1. orthorhombic gallium(III) sulfide in Cmc21, ultrathin sheet, 1 layer: HISS calculated smallest direct gap 3.451 eV, hole effective mass (harmonic mean over directions) 0.568 mₑ [lab value: bulk Ga2S3 (α, monoclinic, Cc): optical gap = 3.44 eV]